Relaxed structures from a DFT study of vanadium (V, which isn't a vacancy) on Ga's site in InGaAs2 (P-4m2)

They can include metastable forms and reference structures, such as a clean host or a free molecule. Learned potentials proposed many of the starting structures, and made any amorphous part.

A periodic cell (As128Ga63In64V, net moment 2 μB), relaxed in HSE06:
256
Lattice="-16.6389 0 11.8529 16.6389 0 11.8529 0 16.6389 -11.8529" pbc="T T T"
As 0 14.556 -10.258
Ga -2.08 14.559 -8.89
As 2.08 16.619 -7.537
In -0.001 8.319 -5.926
In -4.16 12.479 -5.927
In -0.002 12.478 -5.926
In 4.16 12.478 -5.926
In 0.002 16.634 -5.931
In 4.156 16.634 -5.931
As 0.001 6.239 -4.33
As -4.161 10.4 -4.331
As -0.001 10.399 -4.33
As 4.159 10.399 -4.331
As -8.321 14.559 -4.331
As -4.161 14.558 -4.331
As -0.002 14.558 -4.331
As 4.161 14.558 -4.331
As 8.32 14.558 -4.331
Ga -2.08 6.242 -2.964
Ga 2.079 6.238 -2.959
Ga -6.24 10.4 -2.963
Ga -2.081 10.4 -2.963
Ga 2.079 10.4 -2.963
Ga 6.239 10.4 -2.963
Ga -10.401 14.558 -2.963
Ga -6.24 14.558 -2.963
Ga -2.082 14.56 -2.962
Ga 2.079 14.56 -2.964
Ga 6.24 14.56 -2.962
Ga 10.399 14.558 -2.962
As -2.081 8.321 -1.595
As 2.079 8.32 -1.594
As -6.24 12.479 -1.594
As -2.081 12.48 -1.595
As 2.079 12.48 -1.595
As 6.239 12.48 -1.595
In -0.006 0.003 0.003
In -4.162 4.161 -0.001
In -0.006 4.157 0.004
In 4.164 4.157 0.005
In -8.32 8.32 0.001
In -4.16 8.319 0
In -0.001 8.32 0
In 4.159 8.32 0
In 8.318 8.319 0
In -12.48 12.478 -0.001
In -8.32 12.479 0
In -4.16 12.479 0.001
In -0.001 12.48 0
In 4.159 12.48 0
In 8.319 12.479 0.001
In 12.478 12.479 0
In 12.477 16.637 -0.001
As -4.179 2.08 1.592
As -0.022 2.079 1.609
As 4.18 2.079 1.61
As -8.32 6.239 1.595
As -4.161 6.24 1.595
As 0 6.242 1.596
As 4.158 6.242 1.596
As 8.319 6.24 1.596
As -12.48 10.398 1.594
As -8.32 10.4 1.595
As -4.16 10.399 1.596
As -0.001 10.401 1.595
As 4.159 10.401 1.595
As 8.318 10.399 1.596
As 12.478 10.4 1.596
As -12.48 14.556 1.596
As -8.32 14.559 1.595
As -4.16 14.559 1.595
As -0.001 14.559 1.596
As 4.159 14.559 1.596
As 8.318 14.559 1.595
As 12.478 14.559 1.595
Ga -2.106 2.08 2.958
V 2.079 2.08 2.962
Ga -10.4 6.24 2.963
Ga -6.241 6.239 2.963
Ga -2.081 6.239 2.963
Ga 6.239 6.239 2.963
Ga 10.399 6.239 2.963
Ga 2.079 6.265 2.968
Ga -10.401 10.399 2.963
Ga -6.24 10.399 2.963
Ga -2.08 10.399 2.964
Ga 2.079 10.409 2.962
Ga 6.238 10.399 2.964
Ga 10.398 10.399 2.964
Ga 14.559 10.4 2.963
Ga -14.56 14.534 2.967
Ga -10.4 14.559 2.963
Ga -6.24 14.56 2.963
Ga -2.08 14.559 2.964
Ga 2.079 14.562 2.964
Ga 6.239 14.559 2.964
Ga 10.398 14.559 2.963
As -2.084 0 4.331
As -6.242 4.16 4.333
As -2.084 4.159 4.33
As 2.079 4.18 4.317
As 6.242 4.159 4.331
As -10.401 8.319 4.332
As -6.24 8.319 4.331
As -2.081 8.319 4.332
As 2.079 8.337 4.335
As 6.239 8.319 4.332
As 10.398 8.319 4.332
As -14.56 12.462 4.334
As -10.4 12.479 4.331
As -6.241 12.479 4.331
As -2.08 12.479 4.333
As 2.079 12.485 4.333
As 6.239 12.479 4.333
As 10.399 12.479 4.332
As 14.558 12.479 4.331
In -8.321 -0.001 5.927
In -4.161 -0.001 5.927
In 8.319 -0.001 5.928
In -12.48 4.16 5.927
In -8.321 4.16 5.927
In -4.161 4.16 5.928
In 0.001 4.164 5.922
In 4.156 4.164 5.922
In 8.319 4.16 5.928
In 12.479 4.16 5.928
In -12.48 8.319 5.927
In -8.32 8.32 5.926
In -4.161 8.319 5.927
In -0.003 8.32 5.927
In 4.161 8.32 5.927
In 8.319 8.319 5.927
In 12.478 8.32 5.926
In -8.321 12.479 5.926
In -4.161 12.479 5.926
In -0.001 12.479 5.928
In 4.159 12.479 5.928
In 8.319 12.479 5.927
As -12.481 2.08 7.522
As -8.321 2.08 7.522
As -4.16 2.079 7.521
As 0.002 2.08 7.514
As 4.157 2.08 7.515
As 8.319 2.079 7.522
As 12.479 2.08 7.522
As -12.481 6.239 7.523
As -8.321 6.24 7.522
As -4.161 6.24 7.522
As -0.002 6.24 7.523
As 4.161 6.24 7.522
As 8.32 6.24 7.523
As 12.479 6.24 7.522
As -8.32 10.399 7.521
As -4.161 10.399 7.521
As -0.001 10.399 7.523
As 4.159 10.399 7.523
As 8.319 10.399 7.522
As -4.16 14.558 7.522
As 0 14.56 7.523
As 4.158 14.56 7.523
Ga -14.56 2.081 8.894
Ga -10.401 2.08 8.89
Ga -6.24 2.08 8.889
Ga -2.078 2.08 8.886
Ga 2.079 2.08 8.886
Ga 6.236 2.08 8.886
Ga 10.398 2.08 8.89
Ga 14.559 2.08 8.89
Ga -10.401 6.241 8.889
Ga -6.241 6.24 8.89
Ga -2.082 6.238 8.89
Ga 2.079 6.238 8.889
Ga 6.24 6.239 8.891
Ga 10.399 6.241 8.891
Ga -6.241 10.399 8.89
Ga -2.082 10.399 8.89
Ga 2.079 10.399 8.89
Ga 6.24 10.399 8.89
Ga -2.08 14.557 8.889
Ga 2.079 14.562 8.894
As -10.398 -0.001 10.257
As -6.239 0 10.257
As -2.08 0.001 10.257
As 2.079 0.001 10.258
As 6.238 0.001 10.257
As 10.398 -0.001 10.257
As -14.559 4.158 10.265
As -10.399 4.161 10.257
As -6.24 4.16 10.257
As -2.08 4.158 10.257
As 2.079 4.158 10.258
As 6.238 4.158 10.257
As 10.398 4.16 10.257
As 14.557 4.161 10.257
As -10.4 8.32 10.258
As -6.241 8.319 10.259
As -2.082 8.318 10.258
As 2.079 8.318 10.257
As 6.24 8.319 10.258
As 10.399 8.32 10.259
As -6.241 12.478 10.259
As -2.082 12.478 10.257
As 2.079 12.479 10.258
As 6.239 12.478 10.258
In -12.475 0.003 11.857
In -8.318 -0.001 11.853
In -4.16 0 11.853
In 0 0 11.853
In 4.159 0 11.853
In 8.318 0 11.853
In -8.319 4.161 11.853
In -4.16 4.159 11.853
In -0.001 4.16 11.853
In 4.159 4.16 11.853
In 8.318 4.159 11.852
In -4.161 8.32 11.854
In -0.001 8.318 11.852
In 4.159 8.318 11.852
In -0.002 12.478 11.852
As -8.302 2.08 13.445
As -4.155 2.08 13.448
As 0 2.08 13.448
As 4.158 2.08 13.448
As 8.313 2.079 13.448
As -4.161 6.239 13.448
As -0.001 6.239 13.448
As 4.159 6.239 13.448
As -0.001 10.398 13.447
Ga -10.374 2.08 14.812
Ga -6.231 2.08 14.819
Ga -2.078 2.08 14.817
Ga 2.079 2.08 14.817
Ga 6.236 2.08 14.817
Ga 10.389 2.08 14.819
Ga -2.081 6.24 14.816
Ga 2.079 6.237 14.815
Ga 2.079 10.39 14.814
As -10.397 0 16.184
As -6.239 0 16.186
As -2.08 0 16.185
As 2.079 0.002 16.185
As 6.238 0 16.185
As 10.397 -0.001 16.185
As -6.239 4.16 16.186
As -2.08 4.161 16.185
As 2.079 4.159 16.185
As 6.238 4.16 16.185
As -2.08 8.32 16.185
As 2.079 8.315 16.185
In -4.16 0 17.781
In -0.001 0 17.78
In 4.159 0 17.78
In -0.001 4.16 17.78
As 0 2.08 19.375
As -2.082 -0.001 22.11
As 2.079 0.003 22.118

A periodic cell (As128Ga63In64V, net moment 2 μB), relaxed in DD-r2SCAN (8% exact exchange):
256
Lattice="-16.578 0 11.8196 16.578 0 11.8196 0 16.578 -11.8196" pbc="T T T"
As -0.001 14.502 -10.224
Ga -2.074 14.505 -8.865
As 2.072 16.557 -7.519
In 0 8.287 -5.908
In -4.146 12.433 -5.91
In -0.002 12.431 -5.91
In 0.002 16.572 -5.915
In 4.142 16.571 -5.915
As 0.001 6.216 -4.312
As -4.145 10.361 -4.316
As -0.001 10.36 -4.315
As 4.144 10.36 -4.315
As -8.29 14.505 -4.314
As -4.147 14.505 -4.316
As -0.002 14.503 -4.316
As 4.146 14.503 -4.316
As 8.29 14.505 -4.316
Ga -2.072 6.219 -2.954
Ga -6.217 10.361 -2.955
Ga -2.073 10.362 -2.955
Ga 2.072 10.361 -2.955
Ga 6.217 10.362 -2.955
Ga -10.362 14.504 -2.954
Ga -6.218 14.505 -2.954
Ga -2.075 14.506 -2.956
Ga 2.072 14.506 -2.957
Ga 6.218 14.506 -2.956
Ga 10.361 14.505 -2.954
Ga 2.072 6.214 -2.949
As -2.074 8.291 -1.594
As 2.072 8.29 -1.593
As -6.217 12.433 -1.594
As -2.073 12.434 -1.595
As 2.072 12.434 -1.596
As 6.216 12.434 -1.595
As -10.359 16.576 -1.593
In -0.007 0.002 0.005
In -4.148 4.146 0.001
In -0.007 4.142 0.005
In 4.15 4.142 0.006
In -8.29 8.289 0
In -4.146 8.289 0.001
In -0.001 8.291 0
In 4.145 8.291 0
In 8.289 8.289 0.001
In -12.433 12.432 0
In -8.289 12.433 0.001
In -4.145 12.434 0
In -0.001 12.436 -0.001
In 4.144 12.436 -0.002
In 8.288 12.434 0
In 12.432 12.433 0.001
In -8.287 16.576 0.001
As -4.165 2.072 1.592
As -0.021 2.072 1.609
As 4.165 2.072 1.609
As -8.291 6.216 1.594
As -4.147 6.218 1.595
As -0.001 6.221 1.596
As 4.144 6.221 1.596
As 8.29 6.218 1.595
As -12.434 10.358 1.593
As -8.29 10.361 1.595
As -4.145 10.362 1.595
As -0.001 10.364 1.593
As 4.144 10.364 1.593
As 8.288 10.362 1.595
As 12.433 10.361 1.595
As -12.434 14.502 1.596
As -8.288 14.505 1.595
As -4.143 14.506 1.594
As 0 14.507 1.594
As 4.143 14.507 1.594
As 8.287 14.506 1.594
As 12.431 14.505 1.595
Ga -2.099 2.072 2.95
V 2.072 2.072 2.955
Ga -10.363 6.215 2.955
Ga -6.219 6.216 2.955
Ga -2.074 6.218 2.955
Ga 2.072 6.243 2.96
Ga 6.217 6.218 2.955
Ga 10.363 6.216 2.955
Ga -10.362 10.359 2.955
Ga -6.217 10.361 2.955
Ga -2.072 10.363 2.955
Ga 2.072 10.373 2.953
Ga 6.216 10.363 2.955
Ga 10.361 10.361 2.955
Ga 14.506 10.359 2.955
Ga -14.506 14.48 2.96
Ga -10.361 14.505 2.955
Ga -6.215 14.506 2.955
Ga -2.072 14.507 2.955
Ga 2.072 14.51 2.955
Ga 6.215 14.507 2.955
Ga 10.359 14.506 2.955
As -2.077 0 4.314
As -6.221 4.145 4.317
As -2.077 4.145 4.314
As 6.22 4.145 4.314
As 2.072 4.165 4.301
As -10.362 8.287 4.316
As -6.218 8.289 4.315
As -2.074 8.291 4.315
As 2.072 8.309 4.318
As 6.217 8.291 4.315
As 10.361 8.289 4.315
As -14.506 12.414 4.318
As -10.361 12.432 4.315
As -6.217 12.434 4.315
As -2.072 12.435 4.316
As 2.072 12.441 4.317
As 6.216 12.435 4.316
As 10.36 12.434 4.315
As 14.504 12.432 4.315
In -8.292 0 5.912
In -4.147 -0.001 5.91
In 8.29 -0.001 5.91
In -12.435 4.144 5.912
In -8.292 4.145 5.912
In -4.147 4.145 5.91
In 8.29 4.145 5.91
In 12.435 4.145 5.912
In 0.002 4.151 5.905
In 4.142 4.151 5.905
In -12.434 8.287 5.911
In -8.29 8.289 5.91
In -4.146 8.289 5.909
In -0.002 8.291 5.91
In 4.146 8.291 5.909
In 8.289 8.289 5.909
In 12.433 8.289 5.91
In -12.432 12.431 5.909
In -8.289 12.433 5.909
In -4.145 12.434 5.91
In 0 12.436 5.911
In 4.144 12.436 5.911
In 8.288 12.434 5.91
As -12.435 2.072 7.508
As -8.29 2.072 7.506
As -4.146 2.072 7.503
As 0.002 2.072 7.495
As 4.142 2.072 7.495
As 8.289 2.072 7.503
As 12.434 2.072 7.506
As -12.435 6.216 7.507
As -8.29 6.217 7.505
As -4.147 6.218 7.504
As -0.002 6.219 7.504
As 4.146 6.219 7.504
As 8.29 6.218 7.504
As 12.434 6.217 7.505
As -8.289 10.361 7.504
As -4.146 10.361 7.504
As -0.001 10.363 7.505
As 4.144 10.363 7.505
As 8.289 10.361 7.504
As -4.144 14.505 7.505
As 0.001 14.507 7.507
As 4.143 14.507 7.507
Ga -14.506 2.072 8.871
Ga -10.362 2.072 8.867
Ga -6.217 2.072 8.865
Ga -2.07 2.072 8.859
Ga 2.072 2.072 8.859
Ga 6.214 2.072 8.859
Ga 10.36 2.072 8.865
Ga 14.506 2.072 8.867
Ga -10.362 6.219 8.866
Ga -6.218 6.217 8.865
Ga -2.075 6.216 8.864
Ga 2.072 6.216 8.863
Ga 6.218 6.216 8.864
Ga 10.361 6.217 8.865
Ga -6.217 10.361 8.865
Ga -2.074 10.361 8.864
Ga 2.072 10.362 8.865
Ga 6.217 10.361 8.864
Ga -2.072 14.504 8.866
Ga 2.072 14.508 8.871
As -6.216 0 10.225
As -2.072 0.001 10.222
As 2.072 0.001 10.222
As 6.215 0.001 10.222
As 10.359 0 10.225
As -14.506 4.142 10.235
As -10.359 4.146 10.226
As -6.216 4.145 10.225
As -2.072 4.143 10.223
As 2.072 4.143 10.223
As 6.215 4.143 10.222
As 10.359 4.145 10.225
As 14.502 4.146 10.226
As -10.361 8.291 10.226
As -6.217 8.289 10.226
As -2.073 8.288 10.225
As 2.072 8.288 10.224
As 6.217 8.288 10.225
As 10.36 8.289 10.226
As -6.218 12.433 10.226
As -2.074 12.432 10.226
As 2.072 12.433 10.227
As 6.217 12.432 10.226
As -2.076 16.576 10.226
In -12.428 0.002 11.825
In -4.143 0 11.818
In 0 0 11.817
In 4.143 0 11.818
In 8.286 0 11.818
In 12.43 -0.002 11.82
In -8.287 4.146 11.82
In -4.143 4.144 11.818
In 0 4.144 11.818
In 4.143 4.144 11.817
In 8.286 4.144 11.818
In -4.145 8.289 11.82
In -0.001 8.287 11.818
In 4.144 8.287 11.818
In -0.001 12.432 11.82
As -8.27 2.072 13.412
As -4.138 2.072 13.413
As 0.001 2.072 13.413
As 4.142 2.072 13.413
As 8.281 2.072 13.413
As -4.143 6.216 13.413
As 0 6.215 13.413
As 4.143 6.215 13.413
As -0.001 10.358 13.413
Ga -10.335 2.072 14.77
Ga -6.205 2.072 14.777
Ga -2.068 2.072 14.775
Ga 2.072 2.072 14.775
Ga 6.212 2.072 14.775
Ga 10.349 2.072 14.777
Ga -2.072 6.216 14.775
Ga 2.072 6.212 14.774
Ga 2.072 10.35 14.772
As -10.358 0 16.134
As -6.214 0 16.136
As -2.071 0.001 16.136
As 2.072 0.002 16.137
As 6.214 0 16.136
As 10.357 0 16.136
As -6.214 4.145 16.136
As -2.071 4.144 16.136
As 2.072 4.143 16.137
As 6.214 4.144 16.136
As -2.072 8.287 16.136
As 2.072 8.282 16.136
In -4.143 0 17.731
In 0 0.001 17.732
In 4.143 0.001 17.732
In 0 4.144 17.732
As 0.001 2.072 19.327
As 2.072 0.002 22.055

A periodic cell (As128Ga63In64V, net moment 2 μB), relaxed in r2SCAN:
256
Lattice="-16.6121 0 11.8449 16.6121 0 11.8449 0 16.6121 -11.8449" pbc="T T T"
As -0.001 14.532 -10.244
Ga -2.078 14.535 -8.883
As 2.076 16.599 -7.542
In 0 8.303 -5.921
In -4.154 12.458 -5.923
In -0.002 12.456 -5.923
In 0.003 16.606 -5.93
In 4.149 16.606 -5.93
As 0.001 6.228 -4.32
As -4.154 10.382 -4.324
As -0.001 10.381 -4.323
As 4.153 10.381 -4.323
As -8.308 14.535 -4.322
As -4.155 14.535 -4.324
As -0.002 14.533 -4.325
As 4.154 14.533 -4.325
As 8.307 14.535 -4.324
Ga -2.076 6.231 -2.96
Ga 2.076 6.227 -2.954
Ga -6.23 10.383 -2.961
Ga -2.078 10.383 -2.962
Ga 2.076 10.382 -2.961
Ga 6.23 10.383 -2.962
Ga -10.384 14.534 -2.96
Ga -6.231 14.535 -2.961
Ga -2.079 14.536 -2.963
Ga 2.076 14.536 -2.965
Ga 6.231 14.536 -2.963
Ga 10.383 14.535 -2.961
As -2.078 8.308 -1.598
As 2.076 8.307 -1.597
As -6.23 12.459 -1.598
As -2.077 12.46 -1.6
As 2.076 12.46 -1.601
As 6.229 12.46 -1.6
In -0.007 0.004 0.008
In -0.007 4.149 0.008
In 4.159 4.149 0.008
In -4.157 4.155 0.001
In -8.307 8.306 0
In -4.154 8.306 0.001
In -0.001 8.308 0
In 4.153 8.308 0
In 8.306 8.307 0.001
In -12.459 12.457 0
In -8.306 12.459 0.001
In -4.153 12.46 0
In 0 12.462 -0.002
In 4.152 12.462 -0.002
In 8.305 12.46 0
In 12.458 12.459 0.001
In -8.304 16.61 0.001
As -4.173 2.077 1.597
As -0.014 2.076 1.619
As 4.166 2.076 1.62
As -8.309 6.229 1.598
As -4.155 6.231 1.6
As -0.001 6.234 1.6
As 4.153 6.234 1.6
As 8.307 6.231 1.6
As -12.459 10.379 1.598
As -8.307 10.382 1.599
As -4.153 10.383 1.599
As -0.001 10.386 1.598
As 4.153 10.386 1.598
As 8.305 10.383 1.599
As 12.459 10.382 1.599
As -12.459 14.531 1.601
As -8.305 14.534 1.6
As -4.152 14.536 1.598
As 0 14.538 1.598
As 4.152 14.538 1.598
As 8.303 14.536 1.598
As 12.457 14.535 1.6
Ga -2.102 2.077 2.956
V 2.076 2.077 2.961
Ga -6.232 6.229 2.961
Ga -2.078 6.231 2.961
Ga 6.23 6.231 2.961
Ga 10.384 6.229 2.961
Ga 2.076 6.254 2.967
Ga -10.384 10.38 2.962
Ga -6.23 10.383 2.961
Ga -2.076 10.385 2.962
Ga 2.076 10.395 2.959
Ga 6.228 10.385 2.962
Ga 10.382 10.383 2.961
Ga 14.536 10.38 2.962
Ga -14.536 14.511 2.967
Ga -10.382 14.535 2.961
Ga -6.228 14.536 2.961
Ga -2.076 14.537 2.961
Ga 2.076 14.54 2.961
Ga 6.227 14.537 2.961
Ga 10.38 14.536 2.961
As -2.081 0 4.322
As -6.234 4.153 4.325
As -2.081 4.153 4.322
As 2.076 4.167 4.303
As 6.233 4.153 4.322
As -10.384 8.304 4.325
As -6.231 8.306 4.324
As -2.078 8.308 4.323
As 2.076 8.325 4.326
As 6.23 8.308 4.323
As 10.383 8.306 4.324
As -14.536 12.44 4.326
As -10.382 12.457 4.323
As -6.229 12.459 4.324
As -2.076 12.461 4.324
As 2.076 12.466 4.325
As 6.228 12.461 4.324
As 10.381 12.459 4.324
As 14.534 12.457 4.323
In -8.309 0 5.924
In -4.155 -0.001 5.922
In 8.307 -0.001 5.922
In -12.46 4.152 5.926
In -8.309 4.153 5.924
In -4.155 4.154 5.922
In 0.003 4.159 5.915
In 4.149 4.159 5.915
In 8.307 4.154 5.922
In 12.461 4.153 5.924
In -12.46 8.304 5.924
In -8.307 8.306 5.923
In -4.154 8.307 5.922
In -0.002 8.309 5.922
In 4.154 8.309 5.922
In 8.306 8.307 5.922
In 12.459 8.306 5.923
In -12.458 12.456 5.922
In -8.306 12.458 5.922
In -4.153 12.46 5.923
In 0 12.462 5.924
In 4.152 12.462 5.924
In 8.305 12.46 5.923
As -12.461 2.076 7.526
As -8.308 2.077 7.523
As -4.154 2.077 7.52
As 0.001 2.077 7.51
As 4.15 2.077 7.51
As 8.306 2.076 7.519
As 12.46 2.076 7.523
As -12.461 6.228 7.525
As -8.308 6.23 7.522
As -4.155 6.23 7.521
As -0.002 6.232 7.52
As 4.154 6.232 7.519
As 8.307 6.23 7.521
As 12.46 6.23 7.522
As -8.306 10.382 7.521
As -4.154 10.383 7.521
As -0.001 10.384 7.522
As 4.153 10.384 7.522
As 8.306 10.383 7.521
As -4.152 14.535 7.522
As 0.001 14.537 7.525
As 4.151 14.537 7.525
Ga -14.536 2.077 8.892
Ga -10.384 2.077 8.887
Ga -6.23 2.077 8.884
Ga -2.074 2.077 8.877
Ga 2.076 2.077 8.875
Ga 6.226 2.077 8.877
Ga 10.381 2.077 8.884
Ga 14.536 2.077 8.887
Ga -10.384 6.231 8.885
Ga -6.231 6.23 8.884
Ga -2.079 6.229 8.882
Ga 2.076 6.229 8.88
Ga 6.231 6.229 8.882
Ga 10.382 6.23 8.884
Ga -6.23 10.383 8.884
Ga -2.078 10.382 8.883
Ga 2.076 10.383 8.884
Ga 6.23 10.382 8.883
Ga -2.076 14.534 8.885
Ga 2.076 14.538 8.891
As -10.381 -0.002 10.248
As -6.228 0 10.246
As -2.076 0.002 10.243
As 2.076 0.001 10.242
As 6.228 0.002 10.243
As 10.38 0 10.246
As -10.381 4.155 10.248
As -6.228 4.153 10.246
As -2.076 4.152 10.243
As 2.076 4.152 10.242
As 6.228 4.152 10.243
As 10.38 4.153 10.246
As 14.533 4.155 10.248
As -10.382 8.308 10.247
As -6.23 8.307 10.247
As -2.077 8.305 10.245
As 2.076 8.305 10.244
As 6.229 8.305 10.245
As 10.382 8.307 10.247
As -6.23 12.459 10.247
As -2.078 12.458 10.247
As 2.076 12.458 10.248
As 6.23 12.457 10.247
As -14.536 4.151 10.258
In -4.151 0 11.843
In 0 0.001 11.842
In 4.151 0.001 11.842
In 8.303 0 11.843
In 12.456 -0.002 11.846
In -8.304 4.155 11.846
In -4.151 4.153 11.843
In 0 4.152 11.842
In 4.151 4.152 11.842
In 8.303 4.153 11.843
In -4.153 8.306 11.845
In 0 8.303 11.843
In 4.152 8.303 11.843
In -0.001 12.457 11.845
In -12.453 0.004 11.853
As -8.287 2.076 13.442
As -4.146 2.077 13.443
As 0.002 2.076 13.442
As 4.15 2.077 13.442
As 8.298 2.077 13.443
As -4.152 6.229 13.443
As 0 6.227 13.443
As 4.152 6.227 13.442
As -0.001 10.379 13.442
Ga -10.359 2.077 14.801
Ga -6.218 2.077 14.809
Ga -2.072 2.077 14.807
Ga 2.076 2.077 14.806
Ga 6.224 2.077 14.807
Ga 10.37 2.077 14.809
Ga -2.076 6.228 14.806
Ga 2.076 6.225 14.806
Ga 6.227 6.228 14.806
Ga 2.076 10.371 14.804
As -10.379 0 16.167
As -6.227 0 16.17
As -2.075 0.001 16.17
As 2.076 0.002 16.171
As 6.227 0.001 16.17
As 10.379 0 16.17
As -6.227 4.153 16.17
As -2.075 4.152 16.17
As 2.076 4.151 16.171
As 6.227 4.152 16.17
As -2.076 8.304 16.169
As 2.076 8.299 16.17
In -4.151 0 17.769
In 0 0.001 17.771
In 4.152 0.001 17.771
In 0 4.152 17.771
As 0.001 2.076 19.371
As -2.08 -0.002 22.093
As 2.076 0.002 22.102
